Computed values

Task: estimate the transition-state theory with Eckart tunneling on PBE0-D3(BJ)//ωB97X-D3(BJ) result for the reaction of Pt(NH₂)₂F₄ with NH₃ to form Pt(NH₂)₃F₃ and HF in the gas phase (remark: the same calculation in ωB97M-V missed its lab check on rates; spin-contaminated; a species has a lower, rearranged form; part of the path wasn't followed, so the barrier may be higher).
Answer: log10 of the high-pressure-limit rate constant (cm³ molecule⁻¹ s⁻¹) at 100 °C -24.4, log10 of the high-pressure-limit rate constant (cm³ molecule⁻¹ s⁻¹) at 200 °C -22.3, log10 of the high-pressure-limit rate constant (cm³ molecule⁻¹ s⁻¹) at 300 °C -21.0 and log10 of the high-pressure-limit rate constant (cm³ molecule⁻¹ s⁻¹) at 400 °C -20.0

Q: What does DLPNO-CCSD(T)/CBS//B3LYP-D4 plus ωB97M-V/SMD solvation give for the process HF + Ge(OH)(GeH₃)₂(OGeH₃) → GeH₃(OH) + GeF(OH)(GeH₃)₂ in the aqueous phase (un-ionized molecules at 1 M in pure water, without explicit solvation) (remark: checked against only a few measurements; the continuum hydrates HF too weakly)?
A: The Gibbs free energy change for the reaction at 25 °C is -31.4 kJ/mol.

Q: What does rev-vdW-DF2 give for the reaction Ni(acac)* → Ni(CH3C(O)CHC(CH2)O)* + H* on Si-terminated NiSi2(111) (acac: acetylacetonate) (remark: the barrier may be too low, as DFT didn't follow the whole path)?
A: The TS C···H distance (bond cleavage) is 1.62 Å and the E_ZPE(TS) − E_ZPE(IS) is -0.13 eV.

Task: estimate the DFT (r2SCAN) result for an O atom (bonded to 2 In and 2 Zn; to 3 In and 1 Zn without the defect; 2.24 Å from the defect) at interstitial H (charge -1; as H on metal; nearest metals Zn at 1.7 Å, In at 1.8 Å, In at 2.8 Å, In at 2.8 Å and Ga at 3.4 Å) in amorphous multicomponent oxide with In, Ga and Zn cations in a mole ratio of 3:1:2 (remark: not checked against measurements; a learned potential made the glass; usually not the lowest form at this charge; without the cell's charged background, about 0.2 eV higher per unit of positive charge; with the core hole its sign may differ).
Answer: ΔE_B(O 1s, initial state) with respect to the pristine-film O average -0.13 eV and change in the atom's initial-state O 1s binding energy on introducing the defect -0.29 eV

Q: What does PBEsol + Landauer transport give for manganese at a Σ3 (112)[11̄0] symmetrical tilt grain boundary in face-centered cubic iridium (substitutional (Ir replaced), solute loading 2.76 atoms per nm²) (remark: the same calculation in r2SCAN missed its lab check on pure metals' clean boundaries; what a magnetic solute adds depends strongly on the functional; may not be converged)?
A: The excess specific resistance relative to the clean boundary is 0.086 fΩ m², the area-specific resistance is 0.648 fΩ m², the average reflection probability R is 56.6 % and the Landauer G/A is 0.8733 ×10¹⁵ S/m².

Q: What does r²SCAN+rVV10 give for the reaction Ge-O + HCl → Ge-Cl + H-O of one molecule with one Ge-O bond in GeO₂ in the amorphous state (mean value for 3 representative bonds) (remark: barely checked against measurements; a learned potential made the glass; probably about 0.2 eV too low, to judge by coupled cluster on molecules; at some sites the attacked bond doesn't fully break; a higher saddle may lie on the way; at some sites a higher saddle may lie on the way)?
A: The transition state energy E_TS (referenced to the free gas and pristine glass) is 0.61 eV and the E_a (from the molecule's lowest state next to the bond) is 0.94 eV.

Q: What does RPBE//rev-vdW-DF2 give for the reaction RhCl(CO)2* → Rh(CO)2* + Cl* on Si-terminated MnP-type RhSi(011) (axes b < a < c) precovered with 7.6 CH3 per nm² (surface cell area 1.58 nm²) (remark: the surface itself rearranges; the layer rearranges into a higher form than its reference, and a lower one may exist; the barrier may be too high, as the path starts above the reactants' lowest state; the search may have missed a lower arrangement of the layer; the reactant is unbound in this method, so this means little)?
A: The E_TS − E_IS, with the adsorbed reactant as initial state is 0.64 eV.

Task: estimate the PBEsol on r²SCAN geometries result for one impact of a neutral 5 eV Cl atom on clean W(110) (0 K slab, normal-incidence trajectory whose line lies 0.87 Å from one W at the top and 0.84 Å from another W 2.1 Å under the top) (remark: not checked against measurements; a longer run might end differently; one trajectory, not a mean).
Answer: irreversible energy change: relaxed slab with the Cl and all ejecta at rest, over the untouched slab and the free projectile -4.45 eV